Simulation summary

At the r²SCAN+rVV10 level, the isolated Co adatom on Au(111) at an A step (square microfacet) shows an energy at the step's foot relative to the terrace of -0.906 eV.
According to HSE06, an N dangling bond (backed by three Ga) near the interface of Si3N4 on GaN(1-100) (0.8 Å deep on the GaN side of interface 1, E_F = E_VBM(GaN), μ from H2 molecules) (remark: one site in one model; the carrier is trapped on other atoms nearby; not checked against measurements) has a formation energy from the H-passivated site (charge 0) of 2.51 eV.
According to PBEsol on r²SCAN geometries, osmium diffusing interstitially in CoSi2 [Fm-3m] (remark: not checked against measurements) has a migration barrier (in all three dimensions) of 2.75 eV and a solution energy at the highest saddle (against bulk Os) of 3.05 eV.
According to HSE06-D3(BJ)//r²SCAN+rVV10, the reaction Si-H* + Ge2H6 → Si-GeH3* + GeH4 (ligand exchange on a hydrogen-ended surface; GeH3 = germyl) on H-terminated Si(100)-(2×1) with one H per dimer atom (calculated in a cell of 1.18 square nanometers) (remark: its k-points omit Γ, so the gap may be too wide) has a calculated gap of the thin slab with its surface states (before the step) of 2.12 eV, a highest occupied level of the slab (before the step, relative to vacuum) of -5.50 eV, a lowest unoccupied level of the slab (before the step, relative to vacuum) of -3.38 eV, a calculated gap of the thin slab with its surface states (at the transition state) of 2.08 eV, a calculated gap of the thin slab with its surface states (after the step, with any gaseous product gone) of 2.12 eV and a highest occupied level of the slab (after the step, with any gaseous product gone, relative to vacuum) of -5.68 eV.
According to PBEsol on HSE06 geometries, Hf_Ge-N_O in hexagonal GeO2 (charge +1, spin 1, about C1 symmetry, nucleus: Hf with 4 O at 1.90 to 2.27 Å and 1 N at 2.35 Å, part of the defect, 2.35 Å from the atom with the most spin) (remark: the isotropic part lacks core polarization) has an isotropic ¹⁷⁷Hf hyperfine coupling a of -13.2 MHz and an axial ¹⁷⁷Hf hyperfine coupling b (A∥ = a + 2b) of -0.30 MHz.
According to RPBE//rev-vdW-DF2, the elementary step BH3* → BH2* + H* on B-covered Ir(111) with 21.3 preadsorbed B atoms per nm² (1.03 nm² of surface per periodic cell) (remark: the surface itself rearranges; the layer rearranges into a higher form than its reference, and a lower one may exist; the search may have missed a lower arrangement of the layer; the clean surface's value is doubtful) has an energy of the transition state less that on the clean surface, both relative to the gas of 0.56 eV.
According to r²SCAN+rVV10, Al in place of Zr at the 180° domain wall on (100) in polar orthorhombic (Pca21) ZrO2 (with the tetragonal pattern kept and the polar layers in register, charge -1, defect at (0, 0, 0) of the non-polar parent's cell, one defect per 51 Å² of wall) (remark: not checked against measurements; the fixed cell favours places midway through a step; the wall is held partway through a step, so it depends on the defects' spacing; uncorrected for its images' field, which can attract the wall) has a binding energy to the wall (positive if they attract) of 0.163 eV.
At the HSE06 on r²SCAN geometries level, wz-CdSe (P6_3mc) with 2.78% In substitution on the Cd sublattice, 4.9×10²⁰ cm⁻³ (without spin-orbit coupling, r2SCAN+rVV10 cell size and shape kept as before doping, periodically spaced neutral dopants) (remark: this method missed its lab check) shows an optical effective mass along c (undoped host with as many electrons in rigid bands) of 0.294 m_e and an optical effective mass perpendicular to c (undoped host with as many electrons in rigid bands) of 0.326 m_e.
According to PBE0-D3(BJ)/SMD//B3LYP-D4, the aqueous cleavage of the Ge-Si bond of Ge(OH)2-Si on an edge of a ten-atom cage cut from silicon and capped with H, as on a (100) face, with Si elsewhere (a cluster model of SiGe) by OH⁻ (3 further explicit waters, etchant at 1 mol/L, associative path) (remark: this method missed its lab check; the change with temperature is unreliable; ωB97M-V's barriers for Ge and SiGe are far above those from measured etch rates) has a log10 of the Eyring rate per bond in s⁻¹ (80 °C, 1 mol/L of etchant) of 1.3.
At the level of a mean-field microkinetic model on rev-vdW-DF2 (worse than guessing on published processes), thermal ALD of MoSi2 by sequential MoOCl4 and then Si3H8 exposures on Mo/Si-terminated tetragonal-phase MoSi2(110) (doses: 10 Pa for 2 s then 100 Pa for 10 s, with 5 s purges) (remark: this model missed its lab check; some by-products' volatility is assumed; no growth of MoSi2, with solid SiO2 favoured; that may be false, as this functional puts deposition too far uphill) shows a net Mo growth per cycle (100 °C) of 0.00 atoms/nm², a net Si growth per cycle (100 °C) of 0.00 atoms/nm², a net Mo growth per cycle (200 °C) of 0.00 atoms/nm², a net Si growth per cycle (200 °C) of 0.00 atoms/nm², a net Mo growth per cycle (300 °C) of 0.00 atoms/nm² and a net Si growth per cycle (300 °C) of 0.00 atoms/nm².
According to DD-RSH-CAM, W on Mg's site in Mg3CdTe4 [P-43m] (an ordered alloy) has a distance from the W atom to its nearest neighbour, Te (charge +2) of 2.62 Å, a displacement of the W atom from the lattice site (charge +2) of 0.01 Å, a distance from the W atom to its nearest neighbour, Te (charge 0) of 2.76 Å, a displacement of the W atom from the lattice site (charge 0) of 0.00 Å, a distance from the W atom to its nearest neighbour, Te (charge -1) of 2.80 Å and a displacement of the W atom from the lattice site (charge -1) of 0.01 Å.
According to HISS, P_Si near the interface of SiO2 with the polar (0001) and (000-1) faces of 4H-SiC (2.3 Å into the amorphous SiO2 from interface 2, the C face, (000-1), of 4H-SiC against SiO2, at a site bonded to 1 C + 3 O) (remark: one site in one model; shallow levels aren't counted; its depth differs with its charge) has a stable charge with the Fermi level at the VBM of 4H-SiC of 1 e and a stable charge with the Fermi level at the CBM of 4H-SiC of -1 e.
According to PBEsol, the solute Ge on the (111) surface of Cu [Fm-3m] (unreconstructed, with the B step (close-packed, with a triangular microfacet), on the vicinal (332) surface with terraces 11.7 Å wide, one Ge per 7.6 Å of step, with Ge in place of a top-layer Cu atom at the step's foot) (remark: converged only to about 0.04 eV) has a change in the work function from the clean surface's of 0.07 eV.
At the r²SCAN-D4/SMD//B3LYP-D4 level, Si-Si scission by OH⁻(aq) (Si model cluster: SiH(SiH3)2-SiH3) (6 additional explicit water molecules, 1 M etchant, associative mechanism) (remark: this method missed its lab check) shows a Gibbs energy barrier at 25 °C (largest rise from the reactants or any minimum reached first) of 68.6 kJ/mol and a log10 of the Eyring rate per bond in s⁻¹ (25 °C, 1 mol/L of etchant) of 0.8.
According to rev-vdW-DF2, an ordered monolayer of the thiol C12H10S (R-SH → RS* + H*, R = biphenyl-4-yl, H* on a surface anion) on clean wz-ZnO(10-10) surface (coverage 3.98 molecules nm⁻², 2 per surface cell) has a mean number of bonds to the surface of 1.5 per molecule and a mean bond length from the molecule's S to the surface's Zn of 2.34 Å.
According to HISS, an As-vacancy defect close to the Al2O3-on-GaAs(001) interface (GaAs termination: Ga) (distance into GaAs from interface 1: 1.7 Å (upper cation-terminated (001) face of GaAs, Al2O3 overlayer)) (remark: one site in one model; one charge is only metastable; the defect moves or rebonds away from this site; includes a wider rearrangement of the stack; the same calculation in HSE06 missed its lab check) has a transition level above valence band of GaAs (+3/+2) of -0.42 eV and a transition level above valence band of GaAs (-1/-2) of 1.76 eV.
According to r²SCAN ΔSCF on r²SCAN+rVV10 geometries, an Al atom (in C2H6Al; bonded to 2 C, and to 2 As of the surface) of the adsorbed product of the step AlMe3 → AlMe2* + Me* on clean InAs(110) (adsorbed at an areal density of 0.64/nm²) (remark: not checked against measurements; the product may have lower forms) has a core-level Al 2p3/2 binding-energy shift (relative to Al bonded to 3 C in gaseous AlMe3) of -1.47 eV, an initial-state part of the Al 2p3/2 shift (relative to Al bonded to 3 C in gaseous AlMe3) of 1.14 eV and a final-state (screening) part of the Al 2p3/2 shift (relative to Al bonded to 3 C in gaseous AlMe3) of -2.61 eV.
According to B3LYP-D4/C-PCM with no outer waters, the aqueous [Y(C3H2O4)2(H2O)5]⁻ ion (square antiprismatic, singlet, ligand bound by 3 carboxyl O; ligand, in any protonation state: malonate) has a O-H bond length of the most positive H of 0.971 Å, a zero-point energy of 603.9 kJ/mol and a coordination number of Y of 8.
At the PBEsol (partly with r²SCAN force constants) + T-matrix and Boltzmann transport level, Ir_Ga in β-Ga2O3 [C2/m] (charge-neutral defects at octahedral gallium sites, mean over crystal directions) (remark: the same calculation in r2SCAN missed its lab check) shows a lattice thermal conductivity at 300 K (1e17 defects/cm³) of 17.0 W/(m K), a lattice thermal conductivity at 300 K (1e18 defects/cm³) of 16.9 W/(m K), a lattice thermal conductivity at 300 K (1e19 defects/cm³) of 16.8 W/(m K), a lattice thermal conductivity at 300 K (1e20 defects/cm³) of 15.3 W/(m K) and a lattice thermal conductivity at 300 K (1e21 defects/cm³) of 9.68 W/(m K).
According to r²SCAN+rVV10, a bilayer of WSiGeN4 (N-Si-N-W-N-Ge-N from the bottom) on MoSi2N4 sliding from AbBcBbA BcCaCcB to AbBcBbA CaAbAaC stacking (registry given bottom first, anions in caps, strained to a shared lattice constant a) (remark: not checked against measurements) has a lattice constant of 2.917 Å, a biaxial strain of the MoSi2N4 layer of 0.9 %, a biaxial strain of the WSiGeN4 (N-Si-N-W-N-Ge-N from the bottom) layer of -0.94 %, a magnitude of the electrostatic potential step across a lone WSiGeN4 layer on this lattice of 0.557 V, a change in the electrostatic potential step (vacuum above minus below) of -291.6 mV and a switchable 2D polarization (half the magnitude of the change in the vertical dipole per area) of 1.291 pC/m.
According to LC-ωPBE-D3(BJ)/SMD//B3LYP-D4, H3PO4-mediated Si–N bond breaking with H3O⁺ participation in the Si(OH)2F-NHSiH3 cluster model of SiN_x in aqueous media (1 M pre-complexed etchant, +3 explicit H2O, associative route) (remark: this method missed its lab check; ωB97M-V's Si-N barriers are far below those from measured etch rates) has a Gibbs energy barrier at 25 °C (largest rise from the reactants or any minimum reached first) of 27.0 kJ/mol and a log10 of the Eyring rate per bond in s⁻¹ (25 °C, 1 mol/L of preassociated etchant) of 8.1.
At the rev-vdW-DF2//r²SCAN+rVV10 level, F-covered Rh(100) at a coverage of 7.0 F atoms/nm², starting from the clean surface (simulation cell with a 1.15 nm² cross-section parallel to the surface) (remark: r2SCAN+rVV10 missed its lab check on level shifts) shows a work function of 6.58 eV and a change in work function from the unmodified surface of 1.20 eV.
At the ωB97M-V without VV10//ωB97X-D3(BJ) level, gaseous SeCl(NHtBu) (name: (tert-butylamido)chloroselenium) shows a dipole moment of 2.93 D.
According to ωB97M-V//ωB97X-D3(BJ), the protonolysis reaction SiI3OCH3(g) + HI(g) → SiI4(g) + CH3OH(g) has a reaction enthalpy at 298 K of 43.7 kJ/mol, a Gibbs energy of reaction at 100 °C and 1 bar of 45.1 kJ/mol, a Gibbs energy of reaction at 200 °C and 1 bar of 45.7 kJ/mol, a Gibbs energy of reaction at 300 °C and 1 bar of 46.4 kJ/mol and a Gibbs energy of reaction at 400 °C and 1 bar of 47.3 kJ/mol.
According to TASK on r²SCAN geometries, cerium-doped α-Ga2O3, R-3c, with Ce substituting for 1.56% of the Ga atoms (6.5×10²⁰ /cm³) (periodic neutral impurities, r2SCAN lattice of the undoped host, spin-orbit coupling neglected) (remark: not checked against measurements; dopant states pin the Fermi level, so the carrier count is an estimate) has a calculated mean energy of the minority-spin impurity band in the gap (above the valence band edge) of 0.19 eV, a calculated bottom of the minority-spin impurity band in the gap (above the valence band edge) of 0.17 eV, a calculated top of the minority-spin impurity band in the gap (above the valence band edge) of 0.22 eV, a filling of the minority-spin impurity band in the gap of 100 %, a share on Ce of the minority-spin impurity band in the gap of 7 % and a share on Ce's neighbors of the minority-spin impurity band in the gap of 48 %.
At the r²SCAN on r²SCAN+rVV10 geometries level, a surface O atom (bonded to Hf, and to W of the adsorbate; 1.1 Å below the adsorbate-free surface's top heavy atom) beside intact adsorbed WCl6 on OH-terminated amorphous HfO2 (6.7 OH nm⁻²) (adsorbed at an areal density of 0.84/nm²) (remark: one small patch, and a learned potential made the glass; at best metastable, as a reacted form is lower; a bond of the surface opens) shows a Bader charge of O (ground state) of -1.01 e and a Bader charge of O (with the core hole, counting its charge) of -0.68 e.
At the r²SCAN + a Boltzmann size-effect model level, Pd2In [Pnma] ((001) top surface, current along [010], single crystal with fully diffuse surfaces) (remark: not checked against measurements; its bulk resistivity comes from a calculation that missed its lab check) shows a square-wire resistivity at 295 K (5 nm wide) of 28.3 μΩ cm, a square-wire resistivity at 295 K (10 nm wide) of 19.1 μΩ cm and a square-wire resistivity at 295 K (20 nm wide) of 14.4 μΩ cm.
At the r²SCAN-D4/SMD//B3LYP-D4 level, H2SO5-mediated oxidation of the SiGe model compound Si(GeH3)3–H at the Si–H bond in water (one-step oxidation mechanism, with 3 additional explicit waters, etchant as a preformed complex at 1 M) (remark: this method missed its lab check; the change with temperature is unreliable; B3LYP-D4 and ωB97M-V disagree, so the saddle may be misplaced) shows a log10 of the Eyring rate per bond in s⁻¹ (80 °C, 1 mol/L of preassociated etchant) of 0.6 and a log10 of the Eyring rate per bond in s⁻¹ (130 °C, 1 mol/L of preassociated etchant) of 1.0.
At the rev-vdW-DF2//r²SCAN+rVV10 level, the reaction AlMe* → Al* + Me* (further dissociation; following AlMe3 → AlMe2* + Me* and then AlMe2* → AlMe* + Me*; the grafted Al is bonded to three Co of the surface) on bare Co(0001) surface (cell cross-section 0.84 nm² parallel to the surface) (remark: not checked against measurements) shows an activation barrier of 1.24 eV and a reverse barrier of 0.50 eV.
At the HSE06 on r²SCAN geometries level, an O atom (bonded to 2 In and 2 Ga at 1.99 to 2.32 Å) in a-In–Ga–Zn–O with cation ratio In:Ga:Zn = 3:1:1 (melt-quench model no. 8, without defects) (remark: such values missed their lab check; a learned potential made the glass) shows a quadrupole coupling C_Q of ¹⁷O of -2.48 MHz.
At the transition-state theory with Eckart tunneling on PBE0-D3(BJ)//ωB97X-D3(BJ) level, the homogeneous gas-phase silylation step VCl4 + Si2Cl6 → V(SiCl3)Cl3 + SiCl4 (remark: not checked against measurements) shows a log10 of the rate constant in cm³ molecule⁻¹ s⁻¹ (100 °C, high-pressure limit) of -45.1, a log10 of the rate constant in cm³ molecule⁻¹ s⁻¹ (200 °C, high-pressure limit) of -38.8, a log10 of the rate constant in cm³ molecule⁻¹ s⁻¹ (300 °C, high-pressure limit) of -34.6 and a log10 of the rate constant in cm³ molecule⁻¹ s⁻¹ (400 °C, high-pressure limit) of -31.7.
At the HISS + transition-state theory with a kT/h prefactor level, a Ge dangling bond (backed by three Ge) near the interface of Al2O3 on Ge(001) (0.6 Å into the Ge from interface 2, the lower (001) face of Ge against Al2O3, total charge +1, reaction: Ge-H → bare Ge + H in a nearby bond) (remark: one path at one site in one model; a carrier stays in the bands, so the reacting atoms have another charge; not checked against measurements) shows a log10 of the zero-point-corrected forward rate per second (at 125 °C) of -16.0, a log10 of the zero-point-corrected forward rate per second (at 400 °C) of -4.0, a log10 of the zero-point-corrected reverse rate per second (at 125 °C) of 2.7 and a log10 of the zero-point-corrected reverse rate per second (at 400 °C) of 7.1.